Calculated properties

crystal	space group	theory	remark	formation energy per atom [eV/atom]
Ta3TiMo2Pt2	I4mm	PBEsol	-	-0.44
cubic HfPdAgAl	F4̄3m, #216	HSE06	doubtful: it includes the strain energy of another functional's geometry	-0.54
tetragonal Sc₄PtIn₃	P4/mmm, #123	r²SCAN	-	-0.75
rhombohedral MgRh₂Bi₄	R3̄m, #166	r²SCAN	-	-0.21